First-principles data

[r2SCAN] NaBi3O4Br2 (Amm2): field gradient Vzz (Na) = 0.78 ×10²¹ V/m², field gradient's asymmetry (Na) = 0.09, quadrupole coupling size (Na) = 1.95 MHz, highest NQR line (Na) = 0.978 MHz, field gradient Vzz (O) = -6.86 ×10²¹ V/m², field gradient's asymmetry (O) = 0.27
[r2SCAN] YMg2Ti3S8 (R-3m): field gradient Vzz (Y) = -2.97 ×10²¹ V/m², field gradient's asymmetry (Y) = 0.00, field gradient Vzz (Mg) = -0.65 ×10²¹ V/m², field gradient's asymmetry (Mg) = 0.00, quadrupole coupling size (Mg) = 3.13 MHz, highest NQR line (Mg) = 0.938 MHz
[r2SCAN] orthorhombic AuAgLaSr (Amm2): field gradient Vzz (Sr) = 2.40 ×10²¹ V/m², field gradient's asymmetry (Sr) = 0.64, quadrupole coupling size (Sr) = 17.7 MHz, highest NQR line (Sr) = 2.85 MHz, field gradient Vzz (La) = 5.19 ×10²¹ V/m², field gradient's asymmetry (La) = 0.42
[r2SCAN] tetragonal AlZn3Au4Ba2 (P-4m2): field gradient Vzz (Ba) = 2.41 ×10²¹ V/m², field gradient's asymmetry (Ba) = 0.43, quadrupole coupling size (Ba) = 13.8 MHz, highest NQR line (Ba) = 7.10 MHz, field gradient Vzz (Al) = 0.11 ×10²¹ V/m², field gradient's asymmetry (Al) = 0.00
[r²SCAN+U] triclinic Ni9ZnO10 (P-1): field gradient Vzz (Zn) = -0.082 ×10²¹ V/m², field gradient's asymmetry (Zn) = 0.52, quadrupole coupling size (Zn) = 0.241 MHz, highest NQR line (Zn) = 0.069 MHz
[r2SCAN] orthorhombic CrYS3 (Pnma): field gradient Vzz (Y) = -1.01 ×10²¹ V/m², field gradient's asymmetry (Y) = 0.79, field gradient Vzz (Cr) = -2.04 ×10²¹ V/m², field gradient's asymmetry (Cr) = 0.69, quadrupole coupling size (Cr) = 7.40 MHz, highest NQR line (Cr) = 3.98 MHz
[r²SCAN+rVV10] LiPtH2F8 (P-1): field gradient Vzz (Li) = -0.092 ×10²¹ V/m², field gradient's asymmetry (Li) = 0.63, quadrupole coupling size (Li) = 0.089 MHz, highest NQR line (Li) = 0.047 MHz, field gradient Vzz (H) = 3.69 ×10²¹ V/m², field gradient's asymmetry (H) = 0.01
[r2SCAN] orthorhombic Al2Fe3V (Cmmm): field gradient Vzz (V) = -1.17 ×10²¹ V/m², field gradient's asymmetry (V) = 0.15, quadrupole coupling size (V) = 1.48 MHz, highest NQR line (V) = 0.316 MHz
[r²SCAN+U] triclinic Eu2CoS2O14Te2 (P-1): field gradient Vzz (S) = 1.59 ×10²¹ V/m², field gradient's asymmetry (S) = 0.48, quadrupole coupling size (S) = 2.67 MHz, highest NQR line (S) = 1.39 MHz
[r2SCAN] Ba9Y2Si6O24 (R-3): field gradient Vzz (Y) = -2.41 ×10²¹ V/m², field gradient's asymmetry (Y) = 0.00, field gradient Vzz (Si) = -2.84 ×10²¹ V/m², field gradient's asymmetry (Si) = 0.43
[r2SCAN] tetragonal FeTa4Ge (P4/mcc): field gradient Vzz (Ta) = 14.4 ×10²¹ V/m², field gradient's asymmetry (Ta) = 0.59, quadrupole coupling size (Ta) = 1100 MHz, highest NQR line (Ta) = 227 MHz, field gradient Vzz (Fe) = 3.19 ×10²¹ V/m², field gradient's asymmetry (Fe) = 0.04
[r2SCAN] tetragonal IrRhCaAs2 (I-4m2): field gradient Vzz (As) = -1.74 ×10²¹ V/m², field gradient's asymmetry (As) = 0.60, quadrupole coupling size (As) = 13.1 MHz, highest NQR line (As) = 6.91 MHz
[r2SCAN] monoclinic NbNaKF6 (C2/c): field gradient Vzz (K) = -0.51 ×10²¹ V/m², field gradient's asymmetry (K) = 0.34, quadrupole coupling size (K) = 0.746 MHz, highest NQR line (K) = 0.380 MHz, field gradient Vzz (Na) = 0.42 ×10²¹ V/m², field gradient's asymmetry (Na) = 0.02
[r²SCAN+rVV10] Cs3K3GeI8 (R-3m): field gradient Vzz (Cs) = -6.16 ×10²¹ V/m², field gradient's asymmetry (Cs) = 0.48, quadrupole coupling size (Cs) = 0.511 MHz, highest NQR line (Cs) = 0.107 MHz, field gradient Vzz (K) = 0.89 ×10²¹ V/m², field gradient's asymmetry (K) = 0.39
[r²SCAN+rVV10] orthorhombic Bi2ScSr2 (Ibam): field gradient Vzz (Sr) = 1.87 ×10²¹ V/m², field gradient's asymmetry (Sr) = 0.10, quadrupole coupling size (Sr) = 13.8 MHz, highest NQR line (Sr) = 2.29 MHz, field gradient Vzz (Sc) = -3.15 ×10²¹ V/m², field gradient's asymmetry (Sc) = 0.61
[r²SCAN+U+rVV10] monoclinic Sn2MnO2Br2 (C2/m): field gradient Vzz (O) = -1.78 ×10²¹ V/m², field gradient's asymmetry (O) = 0.64, quadrupole coupling size (O) = 1.10 MHz, highest NQR line (O) = 0.310 MHz, field gradient Vzz (Br) = 5.88 ×10²¹ V/m², field gradient's asymmetry (Br) = 0.09